First-principles data

PBEsol predicts that Li3PS4 (space group No. 121) has a volume of 19 Å³/atom.